C3Si5 in #160 by r²SCAN -> formation energy 0.02 eV atom⁻¹
RbBrF2 in #194, +1.5% shear strain between [0001] and [1-100] by r²SCAN -> average ε_∞ 2.111, n_∞ (orientational average) 1.453
W8Hg in I4/mmm by r²SCAN -> atomic volume 16.4 Å3/atom
GaAl2P2N in #44 by r²SCAN -> conduction-band effective mass 0.26 mₑ
W2GaC in #194, at 4.5 GPa by PBEsol (remark: without LO-TO splitting) -> highest Γ-point phonon frequency 668 cm-1
hexagonal cesium magnesium chloride by r²SCAN -> atomic volume 28.3 Å3/atom
CuBC4N4 in P-43m, +2.4% biaxial strain in the (111) plane by PBEsol (remark: without LO-TO splitting) -> highest Γ-point phonon frequency 2256 cm-1
Cu3In4 in #166 by r²SCAN -> formation energy 0.04 eV atom⁻¹
Ta5W in #164 by rev-vdW-DF2 -> DOS within ~0.2 eV of E_F 1.147 states/eV per atom
ZrSnTi2Te8 in #12 by HSE06+D3(BJ) -> DOS within ~0.4 eV of E_F 0.301 states/eV per atom
CaSn2Bi in #123 by r²SCAN -> atomic volume 28.2 Å3/atom
TiNiSi2 in P4/nmm by HSE06 -> theoretical E_gap 0.00 eV